Task: estimate the DFT-r2SCAN result for Ca4P8Sr (C2/m, #12) (at T = 600 K).
Answer: frequency below which phonons contribute 50% of κL in 100 nm grains 76 cm^-1 and frequency below which phonons contribute 90% of κL in 100 nm grains 185 cm^-1

Task: estimate the r2SCAN and PBEsol+U result for Ag2GeNiS4 (P1, #1) (remark: signs depend on the cell's orientation).
Answer: piezoelectric strain tensor component d31 1.2 pC/N, piezoelectric strain tensor component d32 1.3 pC/N, piezoelectric strain tensor component d33 -2.8 pC/N, piezoelectric strain tensor component d34 0.9 pC/N, piezoelectric strain tensor component d35 -0.3 pC/N and piezoelectric strain tensor component d36 1.4 pC/N